## clean β-Si3N4(10-10) surface, Cl atom (bonded to Si of the surface; one of 2 alike) of reacted AlCl3 (split into AlCl (on N) and 2 × Cl (on Si)), coverage = 0.76/nm2
r²SCAN on r²SCAN+rVV10 geometries results
remark: other products may be lower
Bader charge on Cl in the ground state: -0.75 e
final-state Bader charge of Cl, including the core-hole charge: 0.03 e
extra electrons in the adsorbate's Bader volumes with the core hole relative to the ground state (overestimate of charge transfer): 0.20

## second intermediate in the aqueous oxidation of the Si-Si bond of SiH2(OH)-SiH3 (a cluster model of silicon) by H2O2 with HCl, 3 further explicit waters, etchant at 1 mol/L, its parts already together, multistep oxidation; at this point: adduct
ωB97M-V/SMD//B3LYP-D4 results
Wiberg bond index (WBI) for the Si-Si bond to the departing group: 0.97
central Si atomic charge (IAO): 0.81 e
IAO-derived partial atomic charge on the Si being displaced: 0.36 e

## surface reaction Ir(CH2CHCH2)3(ads) → Ir(CH2CHCH2)2(ads) + CH2CHCH2(ads) on NH-covered Ir(111) (5.6 NH per nm²), cell cross-section 1.61 nm^2
harmonic transition-state theory on RPBE//rev-vdW-DF2 results
remark: the layer has a lower arrangement that the search missed; the search may have missed a lower arrangement of the layer; any barrier to entering the layer is left out; no saddle, and the path may rise further; may be too fast, as any rise to the separated fragments isn't counted
log₁₀ of the reaction probability per gas-surface collision at 300 °C, without blocking by the layer: -20.2

## amorphous In-Ga-Zn oxide (In:Ga:Zn = 2:3:1), In atom (with a share of the trapped electrons; neighbours O at 2.09, 2.16, 2.27 and 2.50 Å; nearest metal In at 2.92 Å; 1.61 Å from the defect) at an O vacancy holding one H (charge -1; as H on metal; the missing O was bonded to 2 In and 2 Ga; nearest metals In at 1.6 Å, In at 2.1 Å, Ga at 2.2 Å, Ga at 2.3 Å and Zn at 3.4 Å)
r2SCAN results
remark: not checked against measurements; a learned potential made the glass; metals trap two of the electrons, and in HSE06 such forms are almost never as stable as charge +1; without the cell's charged background, about 0.2 eV higher per unit of positive charge; with the core hole its sign may differ
In 1s binding energy shift in the initial-state approximation, relative to the In mean in the pristine film: 0.36 eV
In 1s binding energy shift in the initial-state approximation, relative to the same atom without the defect: 0.08 eV